DFT results

With LAK on r2SCAN geometries, we obtain for the F-43m phase of SiGe with Mn-for-Ge substitution at 6.25% of the Ge positions (doping level 1.5×10²¹ cm⁻³) (ordered alloy, periodic array of neutral dopants, at the undoped r2SCAN lattice, no spin-orbit coupling) (remark: not checked against measurements; its carriers are neither clearly free nor bound; the valence band edge is ill-defined) a theoretical Mn d in-gap level position (majority spin, mean) relative to the valence band maximum of 0.090 eV, a theoretical minimum energy of the spin-majority Mn d level in the band gap, measured from the valence band maximum of -0.13 eV, a theoretical top of the majority-spin Mn d level in the gap above the valence band edge of 0.46 eV, a filling fraction of the majority-spin Mn d state in the bandgap of 57 % and a Mn character of the majority spin in-gap Mn d level of 33 %.